Simulation summary

compound & symmetry & system & method & result \\
\hline
SrSeS2 & P-421m & (211) surface & r2SCAN+rVV10 & surface energy γ 0.59 J m-2 \\
IrV2O7 & P-1 & - & r2SCAN+rVV10 & mass per unit volume 3.99 g/cm³; signed distance to the hull of all other phases (positive above) 104 meV/atom; cohesive energy per atom 5.69 eV per atom; total density of states (TDOS) at EF 0.28 per eV per atom \\